formula & space group & case & method & remark & formation energy [eV] \\
\hline
Hf3ZrS6Se2 & Cm & neutral S-on-Se antisite (site 2 of 2), 24 atoms per supercell, pure elements as reference & LDA & doubtful: it includes the strain energy of another functional's geometry & -0.55 \\
half-Heusler TiPtGe & - & neutral vacant Pt site, 24 atoms per supercell, pure elements as reference & PET-OMat-S+D3(BJ) (machine-learned potential) & - & 3.22 \\
SnPbSi10Ge12 & P1 & neutral vacant Si site (site 5 of 10), 24 atoms per supercell, pure elements as reference & r²SCAN & - & 2.54 \\
lithium hydroxide (LiOH) & P4/nmm & neutral interstitial H, 48 atoms per supercell, pure elements as reference & r2SCAN+D4 & doubtful: the cell isn't fully relaxed & 2.85 \\
WMoSe4 & P-3m1 & neutral Se-on-W antisite, 36 atoms per supercell, pure elements as reference & PET-OMAD-S+D3(BJ) (machine-learned potential) & - & 4.33 \\
In3AlAs3Sb & R3m & neutral Al-on-Sb antisite, 32 atoms per supercell, pure elements as reference & MACE-MPA-0 (machine-learned potential) & - & 1.11 \\
LaAuGe & P6_3mc & neutral vacant La site, 24 atoms per supercell, pure elements as reference & GGA-PBEsol & doubtful: it includes the strain energy of another functional's geometry & 4.86 \\
BaSrCd4P4 & C2/m & neutral interstitial Ba, 30 atoms per supercell, pure elements as reference & r²SCAN & - & 1.42 \\
WAlBi & I4mm & neutral Bi-on-W antisite, 27 atoms per supercell, pure elements as reference & GGA-PBE & - & 2.45 \\
WMo7N8 & Pmm2 & neutral N interstitial, 32-atom cell, from the pure elements & PET-MAD-S 1.6 (machine-learned potential) & - & 2.10 \\
La2Ir2I & P6_3/mmc & neutral vacant I site, 30 atoms per supercell, pure elements as reference & GGA-PBE & - & 3.47 \\
LiPS3 & C2/m & neutral P-on-Li antisite, 30 atoms per supercell, pure elements as reference & GGA-PBE & - & 3.58 \\
osbornite (titanium mononitride) & - & neutral vacant Ti site, Ti-rich limit, 32-atom supercell & GGA-PBEsol & - & 3.93 \\
MoO3-II & P21/m & neutral O vacancy (site 2 of 3), 32-atom cell, O-rich & LDA & doubtful: it includes the strain energy of another functional's geometry & 5.10 \\
BeZnO2 & P3m1 & neutral vacant O site (next to 1 Be), 36 atoms per supercell, pure elements as reference & GGA-PBE & - & 2.97 \\
covellite cupric sulfide & P6_3/mmc & neutral vacant S site (4-fold site), S-rich limit, 36-atom supercell & GGA-PBEsol & - & 2.00 \\